DFT results

diamond cubic silicon (space group Fd-3m, cubic), Fe_Si, charge 0, spin 2, about Cs symmetry, nucleus: Si with 3 Si at 2.33 to 2.37 Å and 1 Fe at 2.39 Å, 2.39 Å from the atom with the most spin, mean of 2 alike
functional: HSE06
net spin on the atom (in its Voronoi cell): 0.069 electrons
net s spin on the atom (in its PAW sphere): 0.002 electrons
net p spin on the atom (in its PAW sphere): 0.007 electrons
net d spin on the atom (in its PAW sphere): 0.004 electrons

4H-silicon carbide, Al_Si, 4H polytype, charge 0, spin 1/2, on the hexagonal site of Si, about C1 symmetry, nucleus: Si with 4 C at 1.86 to 1.90 Å, 4.83 Å from the atom with the most spin
functional: DD-PBE0 on HSE06 geometries
remark: the cell is far too small for this state; sensitive to the k-mesh
net spin on the atom (in its Voronoi cell): 0.005 electrons

monoclinic hafnium oxide (space group P2_1/c, monoclinic), B_i, charge -2, spin 1/2, about C1 symmetry, nucleus: Hf with 7 O at 2.02 to 2.40 Å and 1 B at 2.66 Å, 2.66 Å from the atom with the most spin
functional: r²SCAN on HSE06 geometries
remark: this charge is never the stable one
net spin on the atom (in its Voronoi cell): 0.030 electrons